{"formula": "Ta2Si", "sg": "I4/mcm", "case": "Mn substituting for Si, 1 in 8", "xc": "PBEsol", "substitution energy E_sub [eV]": 1.03}
{"formula": "Al3InO6", "sg": "C2/m", "xc": "r2SCAN", "CBM effective mass [m0]": 0.39}
{"formula": "MnPt₈", "sg": "I4/mmm", "case": "neutral Pt-site vacancy (V_Pt) (next to 2 Mn and 10 Pt), supercell size: 27 atoms", "xc": "PBEsol+DMFT", "long-time d-shell moment in the paramagnet (maximum over sites) [Bohr magnetons]": 3.932, "largest instantaneous d-electron local moment [Bohr magnetons]": 4.043}
{"formula": "CsOsNO₃", "sg": "Pnma", "xc": "HISS+SOC", "computed bandgap energy [eV]": 5.03}